{"compound": "ScZnSn", "space_group": "Pnma", "method": "PET-MAD-S 1.6 (machine-learned potential)", "remark": "without LO-TO splitting", "highest optical phonon frequency at Γ [cm^-1]": 219}
{"compound": "CdGa2GeO6", "space_group": "C2/c", "method": "MACE-MPA-0+D3(BJ) (machine-learned potential)", "remark": "without LO-TO splitting", "highest optical phonon frequency at Γ [cm^-1]": 763}
{"compound": "CaMgSb2", "space_group": "Pmmn", "method": "DFT-PBEsol", "remark": "without LO-TO splitting", "highest optical phonon frequency at Γ [cm^-1]": 282}
{"compound": "BaMnN3 (barium manganese nitride)", "space_group": "Cmcm, #63", "method": "DFT-r2SCAN", "remark": "without LO-TO splitting", "highest optical phonon frequency at Γ [cm^-1]": 1327}
{"compound": "Hf5NbFe4 intermetallic", "space_group": "P4/mmm, #123", "method": "DFT-PBEsol", "remark": "without LO-TO splitting", "highest optical phonon frequency at Γ [cm^-1]": 243}
{"compound": "NiTaO4 (nickel tantalum oxide)", "space_group": "I4_1md, #109", "method": "DFT-PBEsol", "remark": "without LO-TO splitting", "highest optical phonon frequency at Γ [cm^-1]": 829}
{"compound": "CdCu2GeSTe3", "space_group": "Cm, #8", "method": "DFT-PBEsol", "remark": "without LO-TO splitting", "highest optical phonon frequency at Γ [cm^-1]": 310}
{"compound": "LaPtAuGa2", "space_group": "P4/nmm", "method": "PET-OMAD-S (machine-learned potential)", "remark": "without LO-TO splitting", "highest optical phonon frequency at Γ [cm^-1]": 211}